| compound | system | theory | mean anion displacement relative to the cations [Å] | effective charge per anion over the polarisation reversal path [e] |
|---|---|---|---|---|
| polar orthorhombic (Pca21) ZrO2 with Sb on 6.25% of the cation sites and compensating vacancies on 1.56% of the O sites | stress-free, one quasi-random Zr30Sb2O63 cell, uniform polarization reversal through the tetragonal structure | r²SCAN+rVV10 | 0.497 | -1.97 |